[r2SCAN meta-GGA] ScIrS3 in R-3, No. 148: computed energy gap = 0.90 eV
[HSE06 hybrid DFT] NaCaMgSbO in Pmmm, No. 47: computed energy gap = 0.20 eV
[r2SCAN+rVV10] TlLaSe2 in R-3m, No. 166: computed energy gap = 1.87 eV
[HSE06 hybrid DFT] CaFeN in P42/mmc: computed energy gap = 0.00 eV
[HSE06 hybrid DFT] In4GaP5 in I-4, No. 82: computed energy gap = 1.58 eV; vs experiment: Ga0.2In0.8P (alloy, F-43m): band gap = 1.54 eV (single crystal, 300 K, direct, absorption)
[r2SCAN0] Rb2HfO3 in P2_1/m, No. 11: computed energy gap = 5.29 eV
[HSE06 hybrid DFT] CsBaYWO6 in F-43m, No. 216: computed energy gap = 3.92 eV
[r2SCAN+rVV10] Er3AsSeS in Imm2, No. 44 (remark: 4f levels left out): computed energy gap = 0.00 eV
[HSE06 hybrid DFT] Cr2ZrVO6 in P-31c, No. 163: computed energy gap = 2.31 eV
[HSE06 hybrid DFT] SnSe in P4_12_12, No. 92: computed energy gap = 0.90 eV; vs experiment: SnSe (orthorhombic, Pnma): band gap = 0.9 eV
[optB86b-vdW] BaPt3Zn2 in Cmmm: computed energy gap = 0.00 eV
[G0W0 with spin-orbit coupling] Cd2Ge2AsP3 in C2, No. 5: computed energy gap = 1.32 eV
[HSE06 hybrid DFT] ZnBeTe2 in P-4m2, No. 115: computed energy gap = 2.53 eV
[r2SCAN+rVV10] MgHgTe2 in I-42d, No. 122: computed energy gap = 1.26 eV
[HSE06 hybrid DFT] LiGa2SnSb in R3m, No. 160: computed energy gap = 0.00 eV
[HSE06 hybrid DFT] Mg5Fe(CO3)6 in P-3, No. 147: computed energy gap = 4.01 eV
[HSE06 hybrid DFT] Zn6Ge5SiAs12 in I-4, No. 82: computed energy gap = 1.19 eV
[HSE06 hybrid DFT] LiInSe2 in Fd-3m, No. 227: computed energy gap = 1.63 eV; vs experiment: LiInSe2 (Pna21): band gap = 2.83 eV (298 K)
[r2SCAN meta-GGA] Ba2Zn5O7 in Cmc21: computed energy gap = 1.70 eV
[GW (G0W0 from r2SCAN)] Cs2SnO3 in Cmcm, No. 63: computed energy gap = 4.95 eV
[HSE06 hybrid DFT] Sn3Si4As3P4 in P-6, No. 174: computed energy gap = 0.62 eV
[r2SCAN+U] CuFeO(PO4) in Pnma, No. 62: computed energy gap = 1.42 eV
[HSE06 hybrid DFT] TiSnSi2Se6 in P-31c: computed energy gap = 1.08 eV
[HSE06 hybrid DFT] NO2F in Cmcm: computed energy gap = 6.45 eV
[HSE06 hybrid DFT] Li2SnS3 in C2/m: computed energy gap = 2.33 eV; vs experiment: Li2SnS3 (monoclinic, C2/c): band gap = 2.38 eV
[r2SCAN+rVV10] Hg2GeSe4 in Fddd, No. 70: computed energy gap = 0.05 eV; vs experiment: Hg2GeSe4 (low-temperature tetragonal, I-4): band gap = 1.17 eV
[HSE06 hybrid DFT] Ti2Co2SnSe in P-4m2, No. 115: computed energy gap = 1.33 eV
[HSE06 hybrid DFT] NaTmO2 in R-3m, No. 166 (remark: 4f levels left out): computed energy gap = 5.94 eV
[HSE06 hybrid DFT] Tl5SrTiNbSe8 in P2_12_12, No. 18: computed energy gap = 2.48 eV
[HSE06 hybrid DFT] WB6O12 in R-3, No. 148: computed energy gap = 4.95 eV
[HSE06 hybrid DFT] IrGeP in Pmn2_1, No. 31: computed energy gap = 0.48 eV
[HSE06 hybrid DFT] Sr5Ti8Sn3O24 in Pmm2, No. 25: computed energy gap = 2.54 eV